First-principles data

With r2SCAN+rVV10, we obtain for Lu₃AsSeS (space group Imm2) a theoretical density of 9.30 g/cm3, a ΔE vs. competing phases of 13 meV/atom, a crystal binding energy relative to isolated atoms of 5.68 eV atom⁻¹ and a DOS at EF of 0.35 per eV per atom.
Calculations on Mg₂N (space group R3̄m) with r²SCAN yield a magnetic moment of 0.0 μB/atom.